Computed values

Task: estimate the HSE06 on r2SCAN+rVV10 geometries result for wurtzite-type GaN with scandium substituted on 41.7% of the cation sites ((0001) film, in-plane biaxial strain -1%, a single quasi-random Ga28Sc20N48 configuration, best (lowest) unconstrained path found for reversing P in 48 f.u.) (remark: not checked against measurements).
Answer: switching barrier 74.3 meV per formula unit

Q: What does r²SCAN give for Hf0.5Zr0.5O2, polar orthorhombic phase (Pca21) ((111)-oriented film at +1% epitaxial strain, biaxial, one Hf16Zr16O64 special quasirandom structure, uniform switching through the Pbcm phase, oxygen ions passing through the cation planes) (remark: not checked against measurements)?
A: The switching barrier is 171.0 meV per formula unit and the spontaneous polarization (half the charge switched along c) is 70.2 μC/cm².

Task: estimate the HSE06 on r2SCAN+rVV10 geometries result for Ge-doped wurtzite Zn0.67Mg0.33O with Ge on 2.08% of cation sites and charge-compensating vacancies on 2.08% of cation sites (zero stress, single Zn30Mg16GeO48 SQS, homogeneous polarization switching via the nonpolar h-BN-like phase) (remark: not checked against measurements).
Answer: switching barrier 56.1 meV per formula unit

Task: estimate the r²SCAN result for HfO2 (polar orthorhombic Pca2₁) doped with Ba on 3.12% of the cation sublattice and charge-balanced by vacancies on 1.56% of O sites ((111) film, in-plane biaxial strain -1%, a single quasi-random Hf31BaO63 configuration, best (lowest) unconstrained path found for reversing P in 32 f.u.) (remark: not checked against measurements).
Answer: switching barrier 39.4 meV per formula unit

Q: What does r²SCAN give for wurtzite AlN with Gd on 41.7% of the cation sites (stress-free, one quasi-random Al28Gd20N48 cell, uniform polarization reversal through the layered hexagonal structure) (remark: not checked against measurements)?
A: The switching barrier is 202.6 meV per formula unit and the energy of the reversed state relative to the start, with the dopants left in place is -7.6 meV per formula unit.

Q: What does LDA give for HfO2 (polar orthorhombic Pca2₁) doped with Mg on 3.12% of the cation sublattice and charge-balanced by vacancies on 1.56% of O sites ((001) film, in-plane biaxial strain -1%, a single quasi-random Hf31MgO63 configuration, best (lowest) unconstrained path found for reversing P in 32 f.u.) (remark: not checked against measurements; the path passes a structure below both polar states)?
A: The switching barrier is 32.7 meV per formula unit.

Q: What does PBEsol give for polar orthorhombic (Pca21) HfO2 with Ce on 6.25% of the cation sites ((111) film at +2% biaxial strain, one quasi-random Hf30Ce2O64 cell, uniform polarization reversal with oxygen crossing the cation planes, through Pbcm) (remark: not checked against measurements)?
A: The switching barrier is 176.5 meV per formula unit, the energy of the reversed state relative to the start, with the dopants left in place is -6.0 meV per formula unit and the spontaneous polarization (half the charge switched along c) is 72.6 μC/cm².

Task: estimate the r²SCAN result for wurtzite AlN with B on 8.33% of the cation sites ((0001) film at -1% biaxial strain, one quasi-random Al44B4N48 cell, lowest unconstrained path found for polarization reversal in 48 formula units) (remark: not checked against measurements).
Answer: switching barrier 85.2 meV per formula unit

Task: estimate the r²SCAN result for wurtzite AlN ((0001) film at -2% biaxial strain, uniform polarization reversal through the layered hexagonal structure) (remark: not checked against measurements).
Answer: switching barrier 611.4 meV per formula unit

Q: What does HSE06 on r2SCAN+rVV10 geometries give for wurtzite-type GaN with boron substituted on 4.17% of the cation sites (uniform switching path through layered-hexagonal, (0001) film, ε_biax = -2%, one quasirandom Ga46B2N48 cell) (remark: not checked against measurements)?
A: The switching barrier is 615.9 meV per formula unit.

Task: estimate the r²SCAN result for wurtzite GaN with Ca on 4.17% of the cation sites and Zr on 4.17% of the cation sites (stress-free, one quasi-random Ga44Ca2Zr2N48 cell, uniform polarization reversal through the layered hexagonal structure) (remark: not checked against measurements).
Answer: switching barrier 417.1 meV per formula unit, energy of the reversed state relative to the start, with the dopants left in place 3.6 meV per formula unit and spontaneous polarization (half the charge switched along c) 128.5 μC/cm²

Q: What does r²SCAN give for polar orthorhombic (Pca21) Hf0.5Zr0.5O2 with Ce on 6.25% of the cation sites ((001) film at -3% biaxial strain, one quasi-random Hf15Zr15Ce2O64 cell, lowest unconstrained path found for polarization reversal in 32 formula units) (remark: not checked against measurements; the path passes a structure below both polar states)?
A: The switching barrier is 33.3 meV per formula unit.

Q: What does LDA give for HfO2, polar orthorhombic phase (Pca21) ((011) film, -1% biaxial strain, homogeneous switching via Pbcm with O crossing the cation planes) (remark: not checked against measurements)?
A: The switching barrier is 157.7 meV per formula unit and the spontaneous polarization (half the charge switched along c) is 66.7 μC/cm².

Q: What does LDA give for wurtzite AlN alloyed with Mg and Ta at 25% and 12.5% of the cation sites, respectively ((0001) film, in-plane biaxial strain +1%, a single quasi-random Al30Mg12Ta6N48 configuration, best (lowest) unconstrained path found for reversing P in 48 f.u.) (remark: not checked against measurements)?
A: The switching barrier is 61.2 meV per formula unit.

Task: estimate the r²SCAN result for wurtzite ZnO (stress-free, lowest unconstrained path found for polarization reversal in 48 formula units) (remark: not checked against measurements).
Answer: switching barrier 61.9 meV per formula unit

Task: estimate the PBEsol result for wurtzite AlN alloyed with Mg and Hf at 16.7% and 16.7% of the cation sites, respectively (zero stress, single Al32Mg8Hf8N48 SQS, homogeneous polarization switching via the nonpolar h-BN-like phase) (remark: not checked against measurements).
Answer: switching barrier 75.2 meV per formula unit, energy of the reversed state relative to the start, with the dopants left in place -6.2 meV per formula unit and spontaneous polarization (half the charge switched along c) 115.2 μC/cm²